DFT results

crystal, space group, case, functional, remark, calculated energy band gap [eV], expt.
Pd2PtSn2 (100), Cmc2_1, 8.6 Å thin film, DFT-PBEsol, -, 0.00, -
AlB2-type TaB2, P6/mmm, "(11-20) surface, 7.7 Å film", DFT-PBEsol, -, 0.00, "bulk TaB2 (P6/mmm): band gap 0 eV (metallic, no gap)"
RuRh2Pt (100), I-4m2, 9.5 Å thin film, HSE03, -, 0.00, -
TiMn2O6, P-31m, -, DFT-HSE06, not the ground state, 2.62, -
V2CAs2, R-3m, "sheet, 1L", HSE06+D3(BJ), -, 0.00, -
TaPdZn2, P4/mmm, -, HSE12, -, 0.00, -
Co8Cu, I4/mmm, "(001) surface, 5.2 Å film", DFT-HSE06, -, 0.00, -
Ti3VCo4, P4/mmm, -, v2-sregTM, -, 0.00, -